rhombohedral Cr3MoRu2 intermetallic in R-3m, #166
functional: HSE06 hybrid DFT
formation energy: 0.67 eV per atom

orthorhombic AgAlIn2 intermetallic in Amm2, #38
functional: PET-OMat-S (machine-learned potential)
formation energy: 0.05 eV per atom

trigonal MgS3Se3Zn5 in P3m1, #156
functional: PET-OMat-S (machine-learned potential)
formation energy: -0.85 eV per atom

CuAlSe2 in P42/m
functional: r2SCAN+D4
formation energy: -0.60 eV per atom

Al2GaB6 in R-3m
functional: DFT-LDA
formation energy: 0.08 eV per atom

rhombohedral sodium zinc oxide Na2ZnO2 in R-3m, #166
functional: HSE06 hybrid DFT
formation energy: -1.10 eV per atom
experiment: Na2ZnO2 (phase not stated): formation enthalpy = -188 kcal/mol, or -1.63 eV/atom (298 K)

tetragonal strontium actinium indium oxide SrAcInO4 in I4mm, #107
functional: r2SCAN meta-GGA
formation energy: -2.79 eV per atom

MnV2S4 in P-1
functional: DFT (PBEsol)
remark: not the ground state
formation energy: -0.97 eV per atom

cubic Zr2MoPt intermetallic in Fm-3m, #225
functional: mBEEF
formation energy: -0.65 eV per atom

tetragonal calcium niobium oxide CaNbO3 in I4/mcm, #140
functional: DFT (PBEsol)
formation energy: -2.89 eV per atom

NbMoNi4Si6 in Pm
functional: HSE06 hybrid DFT
formation energy: -0.30 eV per atom

tetragonal Ge3Te in P4/mmm, #123
functional: HSE06 hybrid DFT
remark: doubtful: it includes the strain energy of another functional's geometry
formation energy: 0.28 eV per atom

cubic Bi2Pd intermetallic in Fm-3m, #225
functional: HSE06 hybrid DFT
remark: doubtful: it includes the strain energy of another functional's geometry
formation energy: -0.35 eV per atom

rhombohedral barium lithium copper silicide BaLiCuSi in R3m, #160
functional: HSE06 hybrid DFT
remark: doubtful: it includes the strain energy of another functional's geometry
formation energy: -0.31 eV per atom

cubic CSi3Ti4 in Pm-3m, #221
functional: PET-MAD-S 1.6 (machine-learned potential)
formation energy: -0.33 eV per atom

quaternary Heusler CoCrFeGa in F-43m, #216
functional: DFT (PBEsol)
formation energy: -0.09 eV per atom

orthorhombic lithium silver telluride LiAgTe in Cmme, #67
functional: SCAN
formation energy: -0.54 eV per atom

Ru2NiAl3 in Cmmm
functional: DFT (PBEsol)
formation energy: -0.71 eV per atom

MgPt6Ga in P4/mmm
functional: OFR2
formation energy: -0.52 eV per atom

monoclinic calcium aluminum carbide Ca6Al2C in C2/m, #12
functional: DFT (PBEsol)
formation energy: -0.01 eV per atom

rhombohedral IrNaSSe in R3m, #160
functional: MS-PBEl
formation energy: -0.36 eV per atom

monoclinic ClF2K in C2/m, #12
functional: PET-MAD-S 1.6+D3(BJ) (machine-learned potential)
remark: doubtful: it relaxed to a cell whose proportions differ from the given one's by over 8%
formation energy: -1.87 eV per atom

HfZrO in P3m1
functional: HSE06 hybrid DFT
remark: doubtful: it includes the strain energy of another functional's geometry
formation energy: -1.80 eV per atom

trigonal Ge2SrTe3 in P-3m1, #164
functional: SCAN
formation energy: -0.58 eV per atom

Ca3ZnAl3Cd2 in P-62m
functional: r2SCAN meta-GGA
formation energy: -0.31 eV per atom

tetragonal TiMoRu6 intermetallic in P4/mmm, #123
functional: DFT (PBEsol)
formation energy: -0.09 eV per atom

cubic ScNiSn intermetallic in F-43m, #216
functional: rev-vdW-DF2
formation energy: -0.65 eV per atom

orthorhombic potassium tin hydride KSnH in Ama2, #40
functional: DFT (PBEsol)
formation energy: -0.20 eV per atom

tetragonal Ag2GeMgS4 in P-42m, #111
functional: DFT (PBEsol)
formation energy: -0.52 eV per atom

hexagonal barium silver antimonide BaAgSb in P63/mmc, #194
functional: HSE06 hybrid DFT
remark: doubtful: it includes the strain energy of another functional's geometry
formation energy: -0.93 eV per atom

MgZn2O3 in Immm
functional: DFT (PBEsol)
formation energy: -1.84 eV per atom

orthorhombic cesium potassium gold arsenide CsKAuAs in Ama2, #40
functional: r2SCAN+SOC
formation energy: -0.60 eV per atom